First-principles data

crystal  symmetry  system  method  remark  γ_surf [J/m2]
trigonal Nb6CN2  P-31m  (10-10) facet, 4.6 Å film  vdW-DF3-opt2  doubtful: it includes the strain energy of another functional's geometry  2.83
tetragonal MnBa2O4  I4/mmm  (001) facet, 13.1 Å film  DFT-HSE06  not the ground state; doubtful: it includes the strain energy of another functional's geometry  0.29
monoclinic Ni5Ge  C2/m  (100) facet, 14.7 Å film  DFT-PBEsol  -  2.54
monoclinic CsAsF4  C2  (100) facet, 15.2 Å film  DFT-r2SCAN  -  0.10
monoclinic TiHf2Mg3N6  C2/m  (100) facet, 19.8 Å film  MACE-MPA-0 (machine-learned potential)  -  1.17
trigonal La2BaSe3  P-3m1  (10-10) facet, 11.3 Å film  DFT-r2SCAN  -  1.10
orthorhombic Al2Ni  Immm  (100) facet, 7.8 Å film  vdW-DF-cx  doubtful: it includes the strain energy of another functional's geometry  1.83
tetragonal AlIn2Zr3  P4/mmm  (110) facet, 6.5 Å film  DFT-r2SCAN  -  1.44